Computed values

At the r2SCAN level, an In atom (bonded to 6 O; 3.77 Å from the defect) at interstitial H (charge -1; as H on metal; nearest metals Zn at 1.7 Å, In at 1.8 Å, Zn at 2.8 Å, Ga at 3.1 Å and In at 3.2 Å) in a-InGaZnO (In:Ga:Zn = 3:1:1) (remark: such values missed their lab check, which had only other elements; a learned potential made the glass; usually not the lowest form at this charge) shows a nuclear quadrupole interaction constant C_Q(¹¹⁵In) of -124 MHz and a η (EFG) of 0.76.

According to PBE0-D3(BJ)//ωB97X-D3(BJ), the Co(CO)(NO)⁻/Co(CO)(NO)(py) DEA channel (gas phase, intact pyridine as the neutral fragment) (py: pyridine) (remark: not checked against measurements) has an E_th (thermochemical, 0 K) of -0.24 eV.

According to BEEF-vdW on rev-vdW-DF2 geometries, an ordered monolayer of the carboxylic acid C13H10O2 (R-COOH → RCOO* + H*, R = biphenyl-4-yl, H* on a surface anion) on bare monoclinic HfO2(001) substrate (remark: not checked against measurements; the surface may rebuild to a lower form; a small difference, which magnifies errors; at one density or more, includes a rearrangement of the surface) has a grafting energy per additional molecule between grafting densities of 2.53 and 3.79 nm⁻² (negative = favourable) of -1.9 eV.

At the r2SCAN level, a K substitutional on Nb in diniobium nitride (P-31m) shows a QTAIM atomic charge q(K) of 0.52 e, a local magnetic moment on K of 0 μ_B, a V_rel of 7.6 Å³, a minimum K-N distance of 2.35 angstrom and a minimum K-Nb distance of 3.00 angstrom.

According to r2SCAN, one impact of a neutral 50 eV Ar atom on hydroxylated α-Al2O3(0001) with 15.3 bridging OH per nm² (incident along the normal, on a line that passes 1.44 Å from H 0.8 Å above the top and 0.95 Å from O at the top, slab at 0 K, at the moment of the greatest force on the projectile) (remark: not checked against measurements; one trajectory, not a mean) has a potential energy change ΔE_pot from the resting slab and far-off projectile of 12.49 eV.

At the r²SCAN+rVV10 level, the reaction Si-Si + HBr → Si-Br + H-Si of one molecule with one Si-Si bond in amorphous SiO_x (x = 1.75) in a supercell of composition Si40O70 (at one 2.35 Å bond picked as typical, with the attacked Si bonded to 3 O and 1 Si, and the leaving Si to 3 O and 1 Si at angles of 106°, 109° and 117° to the bond, before the molecule comes) (remark: the glass is a bond-switching model) shows an attacked-Si Bader charge of 2.56 e and a net atomic charge of the leaving Si from Bader analysis of 2.49 e.

According to r²SCAN on HSE06 geometries, a Ni substitutional on Si in zincblende SiGe (an ordered alloy, charge +1, spin 1/2, about C3v symmetry, nucleus: Ni with 4 Ge at 2.31 to 2.35 Å, part of the defect and with the most spin) (remark: transition-metal guests' couplings missed their lab check; sensitive to the k-mesh; rough, as it's sensitive to the k-mesh; the orbital term is left out, and may be large) has a b(⁶¹Ni) (A∥ = a_iso + 2b) of -25.8 MHz.

According to r²SCAN+rVV10, the etch step (*Ge)Ge(OH)3 + H2O(g) → *GeH + Ge(OH)4(g) (H2O breaking the last Ge-Ge back bond; once the site has reacted with 2 H2O) on dimerized Ge(100)-(2×1) with one terminal Ge-H bond per dimer atom (1.28 nm² cell) (remark: may include the relief of strain in an etched pit) has a change in supercell dipole along the outward surface normal, from the pre-reaction surface to the post-reaction surface free of gaseous products of -0.03 e Å.

At the LAK on r²SCAN geometries level, a Ga atom (bonded to 4 O at 1.82 to 1.95 Å) in amorphous InGaZnO4 (cooled at 3 K/ps) (defect-free, quenched sample 6) (remark: such values missed their lab check; a learned potential made the glass) shows a NQCC C_Q for Ga-71 of 24.8 MHz.

According to HSE06 (relaxed in HSE06), interstitial hydrogen in amorphous indium silicon zinc oxide (In:Si:Zn = 3:1:2) (145-atom sample no. 4) (remark: a learned potential made the glass; not checked against measurements; the RPA puts such levels lower in energy) has a conduction band minimum minus the (+1/-1) transition level from the lowest formation energy over sites in each charge state (only the hydride included for -1) of -0.66 eV and a (+1/-1) charge transition level below the conduction band minimum, between the most stable site of each charge state of -0.45 eV.

At the HSE06 at r²SCAN's lattice level, P on Si's site next to a vacancy of Hf in HfSiO4 (I41/amd) (charge -3, C2v symmetry) shows an average P–O bond length over 2 bonds to the defect P of 1.497 angstrom.

At the RPBE on rescaled r²SCAN geometries level, the oxygen-sulfur complex with each atom occupying its own iridium vacancy in an off-centre position in iridium (Fm-3m) (108-site supercell, 3.86 Å apart, on lattice sites 3.85 Å apart, sharing no host neighbours, O beside 3 Ir, S beside 4 Ir) (remark: the same calculation in r2SCAN missed its lab check on indium's pairs in Cu and Ag; may include binding to the vacancies beside the guests) shows a binding energy (positive for attraction) of 0.164 eV.

At the LDA level, t-Hf0.5Zr0.5O2:Eu (P42/nmc) with 12.5% Eu on the cation sublattice and 3.12% charge-compensating V_O on the O sublattice (stress-free, one quasi-random Hf14Zr14Eu4O62 cell) (remark: the same calculation in r2SCAN+rVV10 missed its lab check; the tetragonal cell is distorted, and is tetragonal only on average; nearer to cubic than to tetragonal) shows an energy relative to the polar orthorhombic Pca2_1 phase of -40.6 meV per formula unit.

According to RPBE at r²SCAN's lattice, B on Mg's site next to a vacancy of O in MgO (Fm-3m) (charge +1, Cs symmetry) has an average B–O bond length over 2 bonds to the defect B of 1.436 angstrom.

At the optB88-vdW//rev-vdW-DF2 level, CH3CH2CH adsorbed on Rh(100) (remark: the same calculation in rev-vdW-DF2 missed its lab check) shows a formation energy relative to CH4(g) and H2(g) of 1.62 eV.

According to PBE0-D3(BJ)//ωB97X-D3(BJ), an intermediate species in the vapor-phase ligand exchange of NbHF4 with BH3 producing NbH2F3 and BH2F (singlet, with both the old and the new bonds) (remark: not checked against measurements) has an enthalpy at 298 K with respect to the infinitely separated reactants of -76.7 kJ/mol.

According to PBEsol, ZrO2 with the monoclinic P21/c structure, Zn acceptors on 3.12% of the cation sublattice, O-site vacancies (1.56%) providing charge compensation (clamped to the polar phase's (001) plane at +2% biaxial strain, in its own lowest orientation, one quasi-random Zr31ZnO63 cell) (remark: not checked against measurements) has a tr(ε^S)/3 (static, relative) of 20.3, an out-of-plane static dielectric constant at constant strain, long and twofold axes lying in the film plane of 22.9, a one third of the trace of the optical dielectric tensor of 5.24, a lowest eigenvalue of the clamped static dielectric tensor of 17.3, an intermediate principal component of the static permittivity tensor (clamped) of 20.8 and a largest principal static dielectric constant at fixed strain of 22.9.

At the harmonic transition-state theory on r²SCAN+rVV10//rev-vdW-DF2 level, the reaction Cu(hfac)(vtms)* → Cu(CF3C(O)CC(CF3)O)(vtms)* + H* on Cu(111) (hfac: hexafluoroacetylacetonate, vtms: vinyltrimethylsilane, SiC5H12) (remark: the same calculation in rev-vdW-DF2 missed its lab check on barriers) shows a log10 of the rate constant of the forward reaction in s⁻¹ at 200 °C of -6.9, a log10 of the rate constant of the forward reaction in s⁻¹ at 300 °C of -3.5, a log10 of the rate constant of the forward reaction in s⁻¹ at 400 °C of -1.1, a 300 °C reverse rate constant per site at unit coverages, log10(k/s⁻¹) of -2.6 and a log10 of the reaction probability per gas-surface collision at 300 °C of -6.6.

According to r2SCAN, an N vacancy plus H close to the interface between Al2SiO5 and the (0001) face of GaN (0.8 Å into the GaN from interface 2, the N face, (000-1), of GaN against Al2SiO5) (remark: one site in one model; the passivant doesn't stay bonded at the defect; includes a wider rearrangement of the stack; its depth differs with its charge; the same calculation in HSE06 missed its lab check) has a Fermi level position above the GaN VBM where the stable charge state changes between +2 and 0 of 1.72 eV.

At the HISS level, a Si dangling bond (backed by two O and one Si) with added NH2 near the interface of SiO2 on Si(001) (model 2) (0.9 Å into the amorphous SiO2 from interface 1) (remark: one site in one model; the defect moves or rebonds away from this site; the site was built around H, so may be tight; a lower structure may be missing; its depth differs with its charge; not checked against measurements) shows an E_b (positive = bound) vs. free NH2 radical, E_F = E_VBM of Si of 2.46 eV, a binding energy relative to an isolated NH2 radical (positive if bound), E_F at the middle of the Si gap of 3.16 eV and an E_bind (gas-phase NH2 radical reference, >0 = bound), E_F = E_CBM of Si of 3.87 eV.

According to r2SCAN, Au on Ta's site in amorphous TaB2 (mean over sites) (remark: not checked against measurements; a learned potential made the glass; some hops end in hardly any well; sites were chosen for an easy hop of the host's atom) has an E_m into a neighbouring V_Ta of 0.36 eV.

At the r²SCAN on HSE06 geometries level, a defect pair of a Ga substitutional on Hf and a Ga substitutional on Hf in HZO (Pc) (polar orthorhombic phase, Hf and Zr in alternate (001) planes, charge -1, spin 1/2, about C1 symmetry, nucleus: Zr with 7 O at 2.03 to 2.29 Å, 2.19 Å from the atom with the most spin) (remark: this charge is never the stable one) shows a Voronoi spin population of the atom of -0.009 electrons.

According to r2SCAN, the W vacancy on Si/W-terminated C11b WSi2(110) (ideal cut) (remark: this method missed its lab check on pure metals' adatoms; may not be converged with the cell's size; this ideal face wouldn't be stable in equilibrium) has a diffusion barrier E_m perpendicular to [-110] of 2.47 eV.

According to r²SCAN+rVV10 on rev-vdW-DF2 geometries, an ordered monolayer of the aminosilane C14H16F17NSi (O-H* + R-SiMe2(NMe2) → O-SiMe2R* + HNMe2, R = 1H,1H,2H,2H-perfluorodecyl) on Si(111), with one OH on each top Si atom (3.13 molecules per nm², 2 per cell) (remark: this kind of calculation missed its lab check; such changes were mostly too negative) has a Φ_coated − Φ_uncoated (step in E_vac at zero band bending) of 0.78 eV.